Computed values

Calculations on the Mg self-interstitial in MgSn2O3 (#62) with r²SCAN with HSE06 band edges (remark: further charges may be stable) yield a transition level above valence band (+2/0) of 1.05 eV and a transition level below conduction band (+2/0) of 0.57 eV. Calculations on a missing Si atom in MgHgSi2P4 (#82) (2d position, fractional coordinates 0, 0.5, 0.75) with HSE (remark: further charges may be stable) yield a transition level above valence band (-2/-4) of 2.11 eV and a transition level below conduction band (-2/-4) of 0.09 eV.